Simulation summary

Mn₈InSn₃S₁₆ (No. 47), u: 4.0, double counting: fixed, bands: r2scan, kelvin: 600 | r²SCAN+DMFT at 600 K with U = 4 eV and a fixed double counting, paramagnetic, with an assumed rate for phonons | paramagnetic-state electrical resistivity at 600 K from dynamical mean-field theory 763 μΩ cm | paramagnetic DMFT Seebeck coefficient at 600 K 39 uV/K
Cu₃Be (No. 123) | r2SCAN meta-GGA | elastic shear modulus 62 GPa | Young modulus 165 GPa
SrLaNb2O3N3 (Pm), (101) surface | r2SCAN meta-GGA (remark: may be polar) | surface formation energy 1.40 J/m2
KAlSn5 (C2) | r²SCAN+rVV10 | mean atomic volume 32.4 Å³ per atom
Cu₃O₄ (No. 65) | r²SCAN+U | formation enthalpy -0.53 eV/atom
CaYB3O7 (Cmm2) | r2SCAN meta-GGA | formation enthalpy -3.09 eV/atom
ZnSc₆N₄ (No. 139) | r2SCAN meta-GGA | bulk modulus K 146 GPa
NaAg2Be4Al3O10 (R-3m) | r2SCAN meta-GGA | ρ_calc 4.77 g/cm3 | formation energy ΔEcp relative to the most competing phases 26 meV per atom | crystal binding energy relative to isolated atoms 5.66 eV/atom
ZrRhSi (No. 189), spin-orbit: if heavy | anisotropic Eliashberg theory in r²SCAN | anisotropic Eliashberg Tc (r2SCAN, with any spin-orbit correction) 3.8 K
ScNi (No. 221), (111) surface, no spin | r2SCAN meta-GGA | work function Φ 3.31 eV
PbNd₃Sn₃TaO₁₄ (No. 152) | r2SCAN meta-GGA | ρ_calc 7.71 g/cm3 | formation energy ΔEcp relative to the most competing phases 12 meV per atom
Sc₂NbB₅ (No. 63), (151) surface | r2SCAN meta-GGA | work function Φ 3.91 eV
Mo₃GeSi₅ (No. 42) | DFT (PBEsol) | bulk modulus K 213 GPa
Ti₃Ge₂O₁₀ (No. 35) | HSE06, of the electrons alone, at long wavelengths | birefringence magnitude 0.176 | refraction index 2.267
Ni3Si2 (Pmmn), (111) surface, no spin | r2SCAN meta-GGA | surface formation energy 1.61 J/m2
SiB4O8 (I-42m) | r2SCAN meta-GGA | mean atomic volume 14.4 Å³ per atom